Ti4GeN2 (space group #63), neutral titanium vacancy defect, Ti-rich chemical potential, lattice site 4c, frac. coords. [0, 0.42, 0.25]; r²SCAN; energy of formation: 2.50 eV
CrBaF6 (space group #12), neutral chromium vacancy defect, Cr-rich chemical potentials; r2SCAN+U; energy of formation: 15.58 eV
Ge4Se3S (space group #2), neutral germanium vacancy defect, under Ge-rich conditions, 2i site with fractional coordinates 0.24, 0.87, 0.38; r2SCAN+rVV10; energy of formation: 1.21 eV
K2NaAlP2 (space group Ibam), neutral K vacancy, K-rich; r2SCAN+rVV10; energy of formation: 1.93 eV